Calculated properties

Compound	System	Theory	Remark	¹⁷O quadrupolar coupling constant C_Q [MHz]
amorphous GaZnO_x (Ga/Zn = 1/5)	O atom (bonded to 4 Zn; 3.44 Å from the defect) at interstitial H (charge -1; as H on metal; nearest metals Zn at 1.6 Å, Zn at 1.7 Å, Zn at 2.2 Å, Zn at 2.8 Å and Zn at 3.2 Å)	HSE06 on r²SCAN geometries	such values missed their lab check; a learned potential made the glass; usually not the lowest form at this charge; includes a lasting rearrangement of the glass	1.87
amorphous GaZnO_x (Ga/Zn = 5/1)	O atom (bonded to 3 Ga at 1.85 to 1.92 Å), sample 1, generated by quenching, no defect introduced	LAK on r²SCAN geometries	such values missed their lab check; a learned potential made the glass	5.69